First-principles data

When the reaction SiH2I2* → SiH2I* + I* on Si-terminated TaSi2(10-12) precovered with 9.2 Cl per nm² (1.53 nm² cell) is calculated with RPBE//rev-vdW-DF2 (remark: the surface itself rearranges; the layer rearranges into a lower form than its reference; it may split as it lands; the layer has a lower arrangement that the search missed; the barrier may be too high, as the path starts above the reactants' lowest state; counts from the reactant's rearranged layer; the top may be too high, as its layer is in a higher form than the reactant's; may include a further rebuilding of the surface; the layer is metastable; DFT didn't follow the whole path; the reactant is unbound in this method, so this means little), the activation energy from the adsorbed reactant is 3.86 eV. When the band of the rock of CH3 bonded to C (the highest in wavenumber of 3 such; one mode per cell) at the reacting site after the step O-AlMe(OiPr)* + H2O → O-Al(OH)(OiPr)* + CH4 (earlier: AlMe2(OiPr) monomer binds at O-H and loses Me as CH4) on amorphous InGaZnO4 with 6.9 OH per nm² (1.2 nm² cell) is calculated with PBEsol (remark: such values missed their lab check in r2SCAN+rVV10; one small patch, and a learned potential made the glass; the product may have lower forms), the harmonic frequency is 1155 cm⁻¹.